Simulation summary

MgCdZn2S4 (Amm2); r2SCAN+D3(BJ)-ATM; static ε_r 8.0